Simulation summary

Task: estimate the r2SCAN result for Pd12CuAl3 [P4/mmm].
Answer: mean Bader charge (Pd) -0.47 e, mean Bader charge (Cu) 0.31 e and mean Bader charge (Al) 1.78 e

Q: What does r2SCAN+rVV10 give for triclinic C19H13ClN2O2 [P-1, no. 2]?
A: The mean Bader charge (C) is 0.18 e, the mean Bader charge (H) is 0.08 e, the mean Bader charge (O) is -1.20 e, the mean Bader charge (N) is -0.86 e and the mean Bader charge (Cl) is -0.28 e.

Task: estimate the r2SCAN+U result for triclinic KFe2Al3Si2O10(OH)2 [P1, no. 1].
Answer: mean Bader charge (K) 0.89 e, mean Bader charge (Fe) 1.48 e, mean Bader charge (Al) 2.58 e, mean Bader charge (H) 0.59 e, mean Bader charge (Si) 3.33 e and mean Bader charge (O) -1.62 e

Task: estimate the r2SCAN result for Ti4Co3Zn [Pmmm].
Answer: mean Bader charge (Ti) 1.28 e, mean Bader charge (Co) -1.35 e and mean Bader charge (Zn) -1.06 e

Q: What does r2SCAN give for ZrPt3Zn2 [P-3m1]?
A: The mean Bader charge (Zr) is 1.89 e, the mean Bader charge (Pt) is -1.01 e and the mean Bader charge (Zn) is 0.57 e.

Q: What does r2SCAN+U give for monoclinic KPuCl5 [C2/c, no. 15]?
A: The mean Bader charge (K) is 0.89 e, the mean Bader charge (Pu) is 2.30 e and the mean Bader charge (Cl) is -0.64 e.

Task: estimate the r2SCAN result for hexagonal La3Mg3PtAu2 [P-62m, no. 189].
Answer: mean Bader charge (La) 1.38 e, mean Bader charge (Mg) 1.31 e, mean Bader charge (Pt) -3.47 e and mean Bader charge (Au) -2.30 e

Q: What does r2SCAN give for orthorhombic Ta2Nb3W3 [Immm, no. 71]?
A: The mean Bader charge (Ta) is 0.22 e, the mean Bader charge (Nb) is 0.62 e and the mean Bader charge (W) is -0.77 e.

Q: What does r2SCAN give for tetragonal Rh2FeSi [I4/mmm, no. 139]?
A: The mean Bader charge (Rh) is -0.65 e, the mean Bader charge (Fe) is 0.77 e and the mean Bader charge (Si) is 0.53 e.

Q: What does r2SCAN give for trigonal TiFe3Si2 [P-3m1, no. 164]?
A: The mean Bader charge (Ti) is 1.35 e, the mean Bader charge (Fe) is -0.54 e and the mean Bader charge (Si) is 0.14 e.

Task: estimate the r2SCAN+rVV10 result for Ba3WN3 [P63/m].
Answer: mean Bader charge (Ba) 1.26 e, mean Bader charge (W) 1.33 e and mean Bader charge (N) -1.64 e

Task: estimate the r2SCAN result for tetragonal Y3Ru2Pd [P4/mmm, no. 123].
Answer: mean Bader charge (Y) 1.55 e, mean Bader charge (Ru) -1.62 e and mean Bader charge (Pd) -1.40 e

Q: What does r2SCAN give for BaAgIn4 [Cmcm]?
A: The mean Bader charge (Ba) is 1.18 e, the mean Bader charge (Ag) is -0.64 e and the mean Bader charge (In) is -0.14 e.

Q: What does r2SCAN+rVV10 give for triclinic C10H13NO6 [P1, no. 1]?
A: The mean Bader charge (C) is 0.47 e, the mean Bader charge (H) is 0.30 e, the mean Bader charge (O) is -1.23 e and the mean Bader charge (N) is -1.20 e.

Task: estimate the r2SCAN result for orthorhombic Tb2Tl [Pmmn, no. 59].
Answer: mean Bader charge (Tb) 1.05 e and mean Bader charge (Tl) -2.10 e

Q: What does r2SCAN give for triclinic EuVO2(SeO3)2 [P-1, no. 2]?
A: The mean Bader charge (Eu) is 2.21 e, the mean Bader charge (V) is 2.30 e, the mean Bader charge (Se) is 2.13 e and the mean Bader charge (O) is -1.10 e.

Task: estimate the r2SCAN+rVV10 result for orthorhombic Ra3SrTe4 [Cmmm, no. 65].
Answer: mean Bader charge (Ra) 1.44 e, mean Bader charge (Sr) 1.52 e and mean Bader charge (Te) -1.46 e

Task: estimate the r2SCAN result for In4Ga4Sn [I4/mmm].
Answer: mean Bader charge (In) 0.10 e, mean Bader charge (Ga) -0.09 e and mean Bader charge (Sn) -0.06 e

Q: What does r2SCAN give for cubic Tm10Mn13C18 [I-43m, no. 217]?
A: The mean Bader charge (Tm) is 1.82 e, the mean Bader charge (Mn) is 0.58 e and the mean Bader charge (C) is -1.43 e.

Q: What does r2SCAN give for LaPd6Au [P4/mmm]?
A: The mean Bader charge (La) is 1.45 e, the mean Bader charge (Pd) is -0.21 e and the mean Bader charge (Au) is -0.20 e.

Q: What does r2SCAN give for orthorhombic Cu2AgAl [Pmmn, no. 59]?
A: The mean Bader charge (Cu) is -0.35 e, the mean Bader charge (Ag) is -0.71 e and the mean Bader charge (Al) is 1.41 e.

Q: What does r2SCAN give for monoclinic CdBeSe2 [Cm, no. 8]?
A: The mean Bader charge (Cd) is 0.80 e, the mean Bader charge (Be) is 1.64 e and the mean Bader charge (Se) is -1.22 e.

Q: What does r2SCAN+U give for triclinic MgCrSF5 [P1, no. 1]?
A: The mean Bader charge (Mg) is 1.79 e, the mean Bader charge (Cr) is 2.05 e, the mean Bader charge (S) is 0.02 e and the mean Bader charge (F) is -0.77 e.

Task: estimate the r2SCAN result for orthorhombic Ac2CoSi3 [Fmmm, no. 69].
Answer: mean Bader charge (Ac) 1.61 e, mean Bader charge (Co) -0.64 e and mean Bader charge (Si) -0.86 e